an isolated pair of neutral P and Mo atoms, lowest electronic state found, relative to the separate atoms | scalar-relativistic Hartree-Fock (remark: not checked against measurements) | interaction energy (1.8 Å apart) 3.065 eV | interaction energy (2 Å apart) 0.794 eV
substitution equilibrium [ZrCl(H<sub>2</sub>O)<sub>7</sub>]³⁺ + Cl⁻ ⇄ [ZrCl<sub>2</sub>(H<sub>2</sub>O)<sub>6</sub>]²⁺ + H<sub>2</sub>O in aqueous medium | r2SCAN-D4/SMD//B3LYP-D4 with 12 explicit outer waters (remark: the same calculation in ωB97M-V/SMD missed its lab check; the method's mean absolute error on like measurements is 1.9 log units) | log10 of the binding constant at 25 °C -5.1